[DFT-HSE06] baddeleyite-type HfO₂, Nb(Hf)-Vac(O) pair, charge -2, spin 1/2, on the O site with 4 Hf at a mean 2.20 Å, about C1 symmetry, nucleus: Nb with 6 O at 2.08 to 2.36 Å, part of the defect and with the most spin (remark: transition-metal guests' couplings missed their lab check; much of the isotropic part may be the PAW potential's error; the PAW potential put a test molecule's isotropic part far off; the orbital term is left out, and may be large): smallest-magnitude principal value of the ⁹³Nb hyperfine tensor = -104 MHz, intermediate-magnitude principal value of the ⁹³Nb hyperfine tensor = -147 MHz, principal component of A(⁹³Nb) with the largest absolute value = -337 MHz, core-polarisation (CP) term in the isotropic HFCC of niobium-93 = -43.2 MHz
[DFT-HSE06] monoclinic ZrO₂ in P2₁/c, no. 14, N(O)-Nb(Zr) pair, charge +1, spin 1/2, on the O site with 3 Zr at a mean 2.09 Å, about C1 symmetry, nucleus: Nb with 6 O at 1.91 to 2.23 Å and 1 N at 2.02 Å, part of the defect, 2.02 Å from the atom with the most spin (remark: transition-metal guests' couplings missed their lab check; this charge is never the stable one): smallest-magnitude principal value of the ⁹³Nb hyperfine tensor = -40.9 MHz, intermediate-magnitude principal value of the ⁹³Nb hyperfine tensor = -45.6 MHz, principal component of A(⁹³Nb) with the largest absolute value = -52.0 MHz, core-polarisation (CP) term in the isotropic HFCC of niobium-93 = 1.49 MHz